Simulation summary

The reaction Ru(EtCp)2 → C14H17Ru* + H* (by C-H scission; Ru(EtCp)2 = bis(ethylcyclopentadienyl)ruthenium) at a full inhibitor layer of benzotriazole (bound by benzotriazole → C6H5N3*; 1.9 per nm²) on bare Ru(0001) (1.57 nm² cell) was studied in r²SCAN+rVV10, where its r‡(C–H) for the reacting atoms equals 1.54 Å, its r‡(H–Ru) for the reacting atoms equals 1.67 Å and its r‡(C–Ru) for the reacting atoms equals 2.12 Å.